DFT results

With GGA-PBEsol, we obtain for a palladium-for-iridium substitution (PdIr) in D019 Ir3Mo (1 out of 18) a substitutional energy of 0.7 eV.
Calculations on F substituting for O in La5Sn3O in Fmmm (1 in 4) with GGA-PBEsol yield a substitutional energy of 0.5 eV.
Calculations on an iridium-for-titanium substitution (IrTi) in TiS3 in P21/m (1 out of 8) with TM (remark: doubtful: it includes the strain energy of another functional's geometry) yield a substitutional energy of 5.1 eV.
With HSE, we obtain for a phosphorus-for-aluminum substitution (PAl) in chalcopyrite AlAgSe2 in I-42d (1 out of 8) (remark: doubtful: it includes the strain energy of another functional's geometry) a substitutional energy of 4.2 eV.
With HSE, we obtain for a scandium-for-hafnium substitution (ScHf) in HfAsP in P4/nmm (1 out of 8) (remark: doubtful) a substitutional energy of 0.0 eV.
Calculations on a lead-for-strontium substitution (PbSr) in SrH2O2 in Pnma (1 out of 8) with r²SCAN yield a substitutional energy of 4.5 eV.
Calculations on Na substituting for Al (site 1 of 2) in CaAl2O4 in P21/m (1 in 8) with r²SCAN yield a substitutional energy of 8.9 eV.
Calculations on Be substituting for In in antiperovskite Sc3InN in Pm-3m (1 in 8) with SG4 yield a substitutional energy of 1.7 eV.
Calculations on a sodium-for-tungsten substitution (NaW) in WP2 in Cmc21 (1 out of 12) with SOGGA (remark: doubtful: it includes the strain energy of another functional's geometry) yield a substitutional energy of 3.4 eV.
Calculations on an aluminum-for-silicon substitution (AlSi) (site 1 of 2) in WNb3Si2C6 in P3m1 (1 out of 6) with r²SCAN yield a substitutional energy of -0.6 eV.
With MS-PBEl, we obtain for Si substituting for P in In4NPAs2 in Pmm2 (1 in 4) (remark: doubtful: it includes the strain energy of another functional's geometry) a substitutional energy of 1.7 eV.
Calculations on Ge substituting for Al in Ag2AlGaTe4 in I-4 (1 in 4) with PET-OMAD-S (machine-learned potential) yield a substitutional energy of 1.4 eV.